Simulation summary

compound  space group  system  method  remark  result
amorphous In-Ga-Zn oxide (In:Ga:Zn = 1:4:1)  -  In atom (neighbours O at 2.05, 2.11, 2.12, 2.16 and 2.19 Å; nearest metal Zn at 2.91 Å), defect-free, quenched sample 8  LAK ΔSCF on r2SCAN geometries  not checked against measurements; a learned potential made the glass  core-level In 3d binding-energy shift (relative to its element's mean in the defect-free film) -0.38 eV
O diffusion into the Ru(10-11) surface  -  1.5 O atoms/nm², from its most stable site on the surface to that up to 2.15 Å deep  rev-vdW-DF2 + harmonic transition-state theory  this method missed its lab check  log10 of the rate constant in s⁻¹ (200 °C) -21.2; log10 of the rate constant in s⁻¹ (300 °C) -15.2; log10 of the rate constant in s⁻¹ (400 °C) -11.0
TiN(111), with a full layer of NH in the places of the next N  -  F atom (in F4S, which has no bond to the surface; bonded to S; accepting an H bond from N; one of 2 alike) of reacted SF6 (split into F4S (with no bond to the surface) and 2 × F (on Ti)), coverage 1.08 per nm²  r2SCAN ΔSCF on r2SCAN+rVV10 geometries  not checked against measurements; an idealized termination; other products may be lower; a charge-transfer final state, so the main line may lie higher  core-level F 1s binding-energy shift (relative to F bonded to S in gaseous SF6, after adding the adsorbate-free surface's work function) -7.03 eV; final-state (screening) part of the F 1s shift (relative to F bonded to S in gaseous SF6, after adding the adsorbate-free surface's work function) -3.13 eV
tetragonal (P42/nmc) HfO2 with Y on 12.5% of the cation sites and W on 6.25% of the cation sites  -  stress-free, one quasi-random Hf26Y4W2O64 cell  r2SCAN+rVV10  not checked against measurements; the tetragonal cell is distorted, and is tetragonal only on average  Hill bulk modulus 218 GPa; Hill shear modulus 81 GPa
cubic GaAs  F-43m  Ge_Ga at the Ga core of the perfect 60° dislocation, Burgers vector 1/2⟨110⟩, line along ⟨110⟩, glide plane (111), core structure: glide set, with a 5/7 ring and a single period, one defect per 16.0 Å of line  dielectric-dependent r2SCAN hybrid on r2SCAN geometries  the same calculation in r2SCAN missed its lab check in Si; includes the potential of a charged line, which depends on the cell  binding energy to the dislocation (positive if they attract, Fermi level at mid-gap, charge -1 at the core and +1 in the bulk) 0.71 eV
ferroelectric orthorhombic HfO2  -  N_O–N_O pair, charge +3, spin 1/2, on the O site with 3 Hf at a mean 2.10 Å and the O site with 4 Hf at a mean 2.18 Å, about C1 symmetry, nucleus: Hf with 5 O at 1.96 to 2.16 Å and 2 N at 2.24 to 2.40 Å, 2.4 Å from the atom with the most spin  PBEsol on HSE06 geometries  the electron may be partly the host's own; the isotropic part lacks core polarization  isotropic ¹⁷⁷Hf hyperfine coupling a -12.0 MHz; axial ¹⁷⁷Hf hyperfine coupling b (A∥ = a + 2b) 7.16 MHz
gallium zinc oxide (amorphous, 1 Ga per 1 Zn)  -  Ga atom (bonded to 4 O; 3.91 Å from the defect) at interstitial H (charge -1; as H on metal; nearest metals Zn at 1.6 Å, Ga at 2.1 Å, Ga at 2.4 Å, Zn at 3.0 Å and Zn at 3.1 Å)  LAK on r2SCAN geometries  such values missed their lab check; a learned potential made the glass; usually not the lowest form at this charge; the sign means little, as η is near 1  quadrupole coupling C_Q of ⁷¹Ga 9.7 MHz
SiO2 on the polar faces of Al0.25Ga0.75N  -  Ga atom (bonded to 3 N at 1.91 to 2.00 Å and 1 O at 1.94 Å; bonded to the added O; 1.2 Å into the Al0.25Ga0.75N from the interface at the N face (000-1) of Al0.25Ga0.75N) at an N dangling bond (backed by two Al and one Ga) with O in place of the N (charge 0; 1.0 Å into the Al0.25Ga0.75N from the interface at the N face (000-1) of Al0.25Ga0.75N) in a stack  HSE06 ΔSCF  atoms' shifts narrowly missed their lab check; one small model of the interface  core-level Ga 2p binding-energy shift (relative to the mean line inside the Al0.25Ga0.75N without the defect) 0.88 eV
Hf-substituted α-Ga2O3 (R-3c) ([Hf] = 2.6×10²¹ cm⁻³, 6.25% of Ga sites)  -  periodic array of neutral dopants, at the undoped r2SCAN lattice, no spin-orbit coupling  r2SCAN meta-GGA  not checked against measurements  mean energy of the Hf d level in the conduction band (above the valence band edge) 6.31 eV; bottom of the Hf d level in the conduction band (above the valence band edge) 6.03 eV; top of the Hf d level in the conduction band (above the valence band edge) 6.70 eV; filling of the Hf d level in the conduction band 0.0 %; share on Hf of the Hf d level in the conduction band 62 %
Ta(110) with no preadsorbed species  -  band of the skeletal bend at CH bonded to two C and two Ta (mixed with the symmetric Ta-C stretch of CH bonded to two C and two Ta; the lower in wavenumber of 2 such; 2 modes per cell) at the reacting site after the step RuCp2 → Ru(C5H5)* + C5H5*, 1.2 nm² cell  rev-vdW-DF2  not checked against measurements; the product may have lower forms  infrared intensity (per cell, field normal to the surface) 0.1 km/mol
HfZrO4  Pc  Al on Zr's site next to Ga on Hf's site, polar orthorhombic phase, Hf and Zr in alternate (001) planes, charge -2  r2SCAN meta-GGA  such values missed their lab check  initial-state O 1s binding-energy shift from the perfect crystal (one atom 2.9 Å from the defect's centre, the higher in value of 2 sorts there) -0.45 eV; initial-state O 1s binding-energy shift from the perfect crystal (one atom 3.0 Å from the defect's centre) -0.18 eV; initial-state O 1s binding-energy shift from the perfect crystal (one atom 3.1 Å from the defect's centre) -0.20 eV; initial-state O 1s binding-energy shift from the perfect crystal (one atom 3.2 Å from the defect's centre) -0.53 eV; initial-state O 1s binding-energy shift from the perfect crystal (one atom 3.6 Å from the defect's centre) -0.32 eV; initial-state O 1s binding-energy shift from the perfect crystal (one atom 4.2 Å from the defect's centre) -0.67 eV
reaction Al(CH3)2(Cp)* → Al(CH3)(Cp)* + CH3* on Al-terminated NiAl(100)  -  -  harmonic transition-state theory on optB88-vdW//rev-vdW-DF2  the same calculation in rev-vdW-DF2 missed its lab check on barriers  log10 of the reaction probability per collision from the gas (300 °C) 0.0
saddle point for the gas-phase BBr3 + PH3 → BBr2PH2 + HBr protonolysis reaction  -  singlet path  ωB97X-D3(BJ)  -  H-Br distance (forming bond) 1.65 Å; H-Br Mayer bond order (forming bond) 0.53
(101)-oriented α-cristobalite SiO2 with a single-silanol surface concentration of 4.9 × 10¹⁴ cm⁻²  -  C atom (in C4H10O2Sb; bonded to 3 H and C; one of 2 alike) of the adsorbed product of the step O-H* + Sb(OEt)3 → O-Sb(OEt)2* + EtOH, coverage 0.61 per nm²  PBEsol ΔSCF on r2SCAN+rVV10 geometries  its lab check passed, but had no case like this; the product may have lower forms; less sure, as electrons probably drifted into a level that the hole pulls down  core-level C 1s binding energy (from the vacuum level of the adsorbate-free surface, calibrated to one measured line) 290.05 eV
gaseous BOCl  -  name: chlorooxoboron  binary-encounter-Bethe (BEB) theory on G0W0 levels//ωB97X-D3(BJ)  not checked against measurements  total electron-impact ionization cross section at 200 eV 4.83 Å²; total electron-impact ionization cross section at 500 eV 2.90 Å²; total electron-impact ionization cross section at 1000 eV 1.77 Å²
gallium zinc oxide (amorphous, 1 Ga per 5 Zn)  -  Zn atom (bonded to 3 O and 1 H; to 4 O without the defect; 1.61 Å from the defect) at an O vacancy holding one H (charge +1; as H on metal; the missing O was bonded to 4 Zn; nearest metals Zn at 1.6 Å, Zn at 2.0 Å, Zn at 2.1 Å, Zn at 2.9 Å and Zn at 3.5 Å)  r2SCAN meta-GGA  such values missed their lab check; a learned potential made the glass  quadrupole coupling C_Q of ⁶⁷Zn -24.0 MHz; field-gradient asymmetry η 0.16
gas-phase ligand exchange Rh(acac)(cod) + SiH2Cl2 → RhH(cod) + SiHCl2OC(CH3)(CHC(CH3)(O))  -  acac: acetylacetonate, cod: 1,5-cyclooctadiene  PW6B95-D3(BJ)//ωB97X-D3(BJ)  not checked against measurements  reaction enthalpy at 298 K 101.2 kJ/mol
hexagonal La2O3(0001), originally bare, after O-to-F substitution of 7.5 O per nm² at 2 F per replaced O  -  reaction O(surface) + 2 HF(g) → 2 F(surface) + H2O(g), 1.20 nm² cell  RPBE//r2SCAN+rVV10  not checked against measurements; a rebuilt layer, which a real surface needn't reach  mean reaction energy (from zero up to this coverage) -2.86 eV; mean reaction energy (from 5.8 per nm² up to this coverage) -2.77 eV
amorphous ZrO2 on an amorphous Al2O3 substrate  -  O atom (bonded to 3 Zr at 1.98 to 2.24 Å; 0.8 Å from the defect's centre; 1.5 Å into the amorphous ZrO2 from the interface) at an O vacancy (charge +2; 1.9 Å into the amorphous ZrO2 from the interface) in a stack  r2SCAN ΔSCF on HSE06 geometries  atoms' shifts narrowly missed their lab check; one small model of the interface; includes a wider rearrangement of the stack; atoms move off their sites; the defect has rebonded away from its first site  core-level O 1s binding-energy shift (relative to the same atom without the defect) 0.77 eV
near-interface interstitial O atom in the Al2O3-on-Al0.25Ga0.75N(0001) stack  -  4.8 Å into the Al0.25Ga0.75N from interface 1, the Ga face, (0001), of Al0.25Ga0.75N against Al2O3, bonded to 2 Al + 2 Ga at charge +2, bonded to 3 Al at charge -2  HSE06 hybrid DFT  one site in one model; the defect moves or rebonds away from this site; this method missed its lab check  isotropic N-14 hyperfine coupling of the atom with the most spin (charge state -1) 26.1 MHz
OsAl  Pm-3m  Zr on Os's site  r2SCAN meta-GGA  -  Bader charge of Zr 1.34 e; magnetic moment of Zr 0 μB; relaxation volume 9.8 Å³; shortest Zr-Al distance 2.77 Å; shortest Zr-Os distance 2.92 Å
NiCl2* + Si(CH3)3* → NiCl* + SiCl(CH3)3* on Ni(111)  -  -  r2SCAN+rVV10//rev-vdW-DF2  the same calculation in rev-vdW-DF2 missed its lab check; only an estimate, as no saddle converged  activation barrier from the separately adsorbed reactants 1.75 eV
monoclinic Ga2O3  -  Ge_Ga–Ca_Ga pair, charge +1, spin 1/2, on the Ga site with 4 O at a mean 1.84 Å and the Ga site with 6 O at a mean 2.00 Å, about C1 symmetry, nucleus: Ga with 4 O at 1.81 to 1.91 Å, 1.91 Å from the atom with the most spin  r2SCAN on HSE06 geometries  the isotropic part lacks core polarization; in a test radical the isotropic part was over 25% off the all-electron value  isotropic ⁶⁹Ga hyperfine coupling a -75.1 MHz; axial ⁶⁹Ga hyperfine coupling b (A∥ = a + 2b) 1.40 MHz
monoclinic ZnGaInO4  P2/m  Os_Ga, Ga and Zn ordered in rows, charge 0, spin 3/2, about Cs symmetry, nucleus: Os with 5 O at 1.95 to 2.22 Å, part of the defect and with the most spin  PBEsol on HSE06 geometries  transition-metal guests' couplings missed their lab check; much of the isotropic part may be the PAW potential's error; the PAW potential made test molecules' isotropic parts too large; the orbital term is left out, and may be large; the isotropic part lacks core polarization  isotropic ¹⁸⁹Os hyperfine coupling a 97.5 MHz
beta-Si3N4  -  vanadium-for-Si substitution, charge 0, spin 1/2, about Cs symmetry, nucleus: Si with 4 N at 1.71 to 1.74 Å, 2.96 Å from the atom with the most spin, mean of 2 alike  DD-PBE0 on HSE06 geometries  -  net spin on the atom (in its Voronoi cell) 0.005 electrons
Ag at the coincidence boundary between Mo (110) and TiN (001)  -  most stable interstitial site, one solute atom per 0.84 nm², matched at 12:10 surface cells, rotated by 26.2°, TiN strained by -1.9% and -4.1%  r2SCAN meta-GGA  not checked against measurements; an idealized interface, with no sites tried inside the TiN  segregation energy from a substitutional site in bulk Mo (negative if bound) -0.27 eV
monoclinic HfO2(001) film on an amorphous SiO2 substrate  -  O atom (bonded to 2 Si at 1.64 to 1.66 Å and 1 Hf at 2.64 Å; 3.7 Å from the defect's centre; 1.1 Å into the amorphous SiO2 from the interface) at an O vacancy with added 2 H (charge 0; 0.3 Å into the amorphous SiO2 from the interface) in a stack  r2SCAN ΔSCF on HSE06 geometries  atoms' shifts narrowly missed their lab check; one small model of the interface; atoms move off their sites; includes this model's interface dipole  core-level O 1s binding-energy shift (relative to the mean line inside the monoclinic HfO2 without the defect) 2.06 eV
Si-I  -  Se_Si–Au_Si pair, net spin 2 μB at charge +1 and 1 μB at charge 0  HSE06 hybrid DFT  the spin is unsure  mass-weighted displacement ΔQ between the charge states (+1/0) 2.58 amu^½ Å; largest displacement of an atom between the charge states (+1/0) 0.14 Å
C  Fd-3m  Zn on C's site, charge -1, spin 1/2, about C3v symmetry, nucleus: C with 3 C at 1.49 Å and 1 Zn at 1.85 Å, with the most spin  r2SCAN on HSE06 geometries  in a test radical the isotropic part was over 25% off the all-electron value  isotropic ¹³C hyperfine coupling a 102 MHz; axial ¹³C hyperfine coupling b (A∥ = a + 2b) 51.4 MHz
rock-salt TaC  -  He_i, in the lowest form on its migration path  DFT (PBEsol)  not checked against measurements  isotropic principal value of the elastic dipole (positive if it expands the crystal) 11.5 eV
reaction Rh(C2H4)(Cp)* → Rh(Cp)* + C2H4* on Rh(100)  -  -  RPBE//rev-vdW-DF2  a bond is so stretched that an adsorbate may be little more than its pieces; a pose with a barely broken bond is lower; the barrier may be far too high, as the path may not begin at the reactant's lowest pose  activation barrier from the adsorbed reactant 0.61 eV
the reaction AlI3* → AlI2* + I* on Al/Ir-terminated IrAl(110) precovered with 15.6 Ir per nm²  -  1.02 nm² cell  rev-vdW-DF2  this method missed its lab check on clean surfaces' barriers  energy of the transition state relative to the gas-phase reactant -3.44 eV